Calculated properties

Task: estimate the r2SCAN with HSE06 band edges result for a Gd contact to SiGe(110) (remark: 4f levels left out).
Answer: electron barrier 0.547 eV and hole barrier 0.487 eV

Q: What does r2SCAN+rVV10 give for I-43d Bi4Si3O12(110) on Pa-3 PtP2(110)?
A: The work of separation is 1.02 J/m², the shortest distance across is 1.59 Å and the interface dipole is -0.656 eV.

Task: estimate the r2SCAN+rVV10 result for a P(010)/TlInTe₂(100) stack.
Answer: work of separation 0.215 J/m², shortest distance across 3.52 Å and interface dipole -0.0495 eV

Q: What does r2SCAN+rVV10 give for ML ZrS₃ on a Pd(100) electrode (remark: the sheet didn't stay whole)?
A: The unrelaxed work of separation is 2.33 J/m², the spacing is 1.95 Å, the work function of the contact is 5.17 eV and the change of vacuum level on adding the sheet is -0.0144 eV.

Task: estimate the r2SCAN+rVV10 with HSE06 band edges result for I-42d CuBSe2(110) on R-3m Sb2Te3(0001).
Answer: valence offset (film less substrate) -0.775 eV and conduction offset (film less substrate) 1.36 eV

Task: estimate the r2SCAN+rVV10 result for monolayer ZrS2 on Pt(111).
Answer: unrelaxed work of separation 1.31 J/m², spacing 2.17 Å, work function of the contact 5.84 eV and change of vacuum level on adding the sheet -0.311 eV

Task: estimate the r2SCAN+rVV10 result for P63/mmc Tc(0001) on P31c Si3N4(10-10) (remark: this method failed a lab check: work of separation).
Answer: work of separation 3.16 J/m²

Q: What does r2SCAN+rVV10 give for a TiSi₂(111) (Fddd)/Y₂BiO₂(101) stack, fit 3?
A: The work of separation is 1.23 J/m², the shortest distance across is 1.71 Å and the contact potential is 2.40 eV.